[DFT (LDA)] GeSe (P63/mmc): near-Fermi-level density of states (DOS, window half-width ≈ 0.4 eV) = 0.166 states/eV per atom
[DFT (PBE)] Ti2NbTa2C5 (C2/m), +2.25% (100) biaxial strain: maximum distance from C to its first-shell neighbors = 2.281 Å, lattice strain Δd/d_0 of the (100) planes = -1.218 %